Computed values

* ZrNb2C3 (P6_3/mmc, No. 194): r2SCAN shear modulus of elasticity 187 GPa, Young's modulus 457 GPa
* Zn2TeS (I-42d, No. 122): an optimally tuned hybrid (PBE-based, with a spin-orbit correction) calculated Eg,dir − Eg,fund (OT hybrid functional) 0.00 eV
* Mg3Be2O2N2 (R-3m, No. 166): HSE06 average volume per atom 8 Å^3/atom
* Ba2Pt2Zn (I4/mmm, No. 139): r2SCAN crystal density 8.35 g/cc, energy above the convex hull of competing phases 157 meV/atom, cohesive energy of the solid 4.02 eV per atom, DOS(EF) 0.38 per eV per atom
* Al5RhTe3O18 (Cmm2), (110) surface: r2SCAN (remark: may be polar) surface formation energy 1.7 J/m2
* Sr2Sn2V4WMoO22 (P1, No. 1): r2SCAN crystal density 4.42 g/cc, energy above the convex hull of competing phases 34 meV/atom, cohesive energy of the solid 5.74 eV per atom
* La3NiSe4 (I-42d): r2SCAN average volume per atom 25 Å^3/atom
* Be3Ta2N4 (P-6m2, No. 187): r2SCAN average volume per atom 9 Å^3/atom
* InSn3 (Pm-3m, No. 221): G0W0@r2SCAN τe at 2 eV (G₀W₀) 10.0 fs, single-shot GW inelastic MFP of excited electrons at 2 eV 12.8 nm, single-shot GW inelastic MFP of excited electrons at 5 eV 2.6 nm, τh at 2 eV (G₀W₀) 8.3 fs, inelastic mean free path (IMFP) of 2 eV holes from G₀W₀ 10.7 nm
* Mo3CH2 (Immm, No. 71): r2SCAN α²F-weighted log-average phonon energy from r2SCAN 26.0 meV, clean-limit London penetration depth (r2SCAN) 48 nm, intrinsic coherence length ξ0 from r²SCAN 48 nm, relative spread of the superconducting gap Δk across the Fermi surface in r2SCAN 31 %, r2SCAN product λ⟨ω²⟩ of EPC constant and mean square phonon frequency 1148 meV², μ₀H_c(0 K) 110 mT
* SnPo (P2_13, No. 198): r2SCAN formation enthalpy -0.1 eV per atom
* SrCa2O3 (P-3m1): r2SCAN LTC in the direction of easiest heat flow at 300 K from the phonon Boltzmann equation at the r2SCAN level 9.52 W/m·K
* HfZrGa6 (I4mm, No. 107), spin-orbit: if heavy: the bands' velocities (r2SCAN, with PBEsol's spin-orbit correction) r²SCAN intraband plasma frequency with spin-orbit coupling correction, if any 4.98 eV
* Ba3GaTe4I (I4/mcm, No. 140): SCAN net magnetization 0.0 μB per atom
* C3F (R-3m): HSE06 calculated lowest direct bandgap 5.86 eV
* LaMo6Se8 (R-3, No. 148): r2SCAN shear modulus of elasticity 35 GPa, Young's modulus 91 GPa
* ScZrN2 (P-3m1, No. 164): r2SCAN with the coupling to phonons r2SCAN Sommerfeld coefficient 3.38 mJ/(mol K²)
* Mg4SnAs2Se3 (I-4m2): r2SCAN crystal density 3.74 g/cc, energy above the convex hull of competing phases 13 meV/atom, cohesive energy of the solid 3.38 eV per atom
* TiMoTc2 (Fm-3m, No. 225): r2SCAN average volume per atom 15 Å^3/atom
* Ni3ZnAlGe5 (Immm, No. 71), (121) surface plane, without spin polarization: r2SCAN surface formation energy 0.9 J/m2
* LiWO2 (C2/c, No. 15): r2SCAN+U net magnetization 0.0 μB per atom
* GePS (Pnna): r2SCAN shear modulus of elasticity 16 GPa, Young's modulus 39 GPa
* monoclinic Ga2O3: HSE06 calculated lowest direct bandgap 4.20 eV [experimental value: smallest direct gap 4.9 eV (β, ARPES)]
* Sc2TiN2 (P-3m1, No. 164): r2SCAN+D4 net magnetization 0.0 μB per atom
* Be5Te4S (P2_1, No. 4): r2SCAN+rVV10 net magnetization 0.0 μB per atom
* Zn3Sn2P4Te (I-4m2, No. 119), bands: hse06, direction: fastest, kelvin: 300, field: 100, length: 50: ensemble Monte Carlo (on r2SCAN's valleys corrected by HSE06) maximum electron drift velocity 1.13 10⁷ cm/s, applied field needed to bring electrons to 90% of their highest drift velocity 15 kV/cm, drop in electron drift velocity from its peak to its value at twice the peak field 8 %, electron vd (100 kV/cm) 0.92 10⁷ cm/s, mean electron energy ⟨E⟩ (F = 100 kV/cm) 0.427 eV, transient electron drift velocity averaged over the initial 50 nm at 100 kV/cm 1.90 10⁷ cm/s
* BSe (P-3m1), carriers: electrons: full matrix elements in PBEsol, on HSE06's bands mobility of electrons from a full-matrix-element calculation 470 cm2/V·s
* (BF3)(CF4)2(ClO2F) (P1, No. 1): r2SCAN+rVV10 average volume per atom 13 Å^3/atom
* CsInTe2 (I-42d, No. 122), temperature: 300, bands: hse06, carriers: electrons, doping: 19: phonons at Γ and the response to a field (r2SCAN+rVV10) static permittivity entered in the AMSET transport calculation 10.1, effective polar optical phonon energy ħω_po 13 meV
* Ga15P5Se11 (Cm, No. 8): r2SCAN+rVV10 calculated lowest direct bandgap 0.97 eV
* V2Au3N (P-3m1, No. 164): PBEsol formation enthalpy -0.5 eV per atom
* Be2SiS4 (I-42m, No. 121): r2SCAN+rVV10 formation enthalpy -1.0 eV per atom